Simulation summary

* CoCl₂(10-14) surface with one added formula unit of CoCl₂, reaction Co* + 2 Cl* + 2 CH3CN(g) → CoCl2(CH3CN)2(g) at the added Co atom (originally bonded to 4 Cl), 1.49 nm² supercell: RPBE//r2SCAN+rVV10 (remark: not checked against measurements; its electronic state is in doubt) overall reaction energy, normalised to the number of atoms removed -0.95 eV
* zirconium disilicide (#63), Rh solute, rich limits from the elemental reference phases or the onset of spontaneous vacancy formation, neglecting secondary compound phases: RPBE on r2SCAN geometries (remark: not checked against measurements) activation energy for interstitial diffusion at equilibrium under Zr-rich conditions, referenced to the most stable site 3.04 eV, activation energy for interstitial diffusion at equilibrium under Si-rich conditions, referenced to the most stable site 2.92 eV
* hydroxylated anatase-phase TiO₂ (001), terminal OH site density 4.7 per nm², reaction O-H* + O-Ti(OEt)3* → (O)2Ti(OEt)2* + EtOH (later ligand exchange; following O-H* + Ti(OEt)4 → O-Ti(OEt)3* + EtOH; the grafted Ti is bonded to one O and one OH of the surface), 1.28 nm² supercell: rev-vdW-DF2//r2SCAN+rVV10 (remark: r2SCAN+rVV10 missed its lab check on barriers; a higher saddle may lie on the way; a lower path may exist) E_act 0.66 eV, reverse activation energy from the adsorbed products 0.38 eV, ΔE‡_overall, largest rise from any state to a subsequent one, desorption step included 0.84 eV
* amorphous In-Zn oxide (In:Zn = 1:1), Zn atom (bonded to 4 O at 1.92 to 2.06 Å), defect-free, quenched sample 6: LAK on r2SCAN geometries (remark: such values missed their lab check; a learned potential made the glass) ⁶⁷Zn NMR quadrupolar coupling parameter C_Q 21.5 MHz